DFT results

Calculations on chalcopyrite GaAgS2 with r2SCAN yield a logarithmic mean energy of the phonons that couple with 0.1 holes per atom in r2SCAN of 11.8 meV.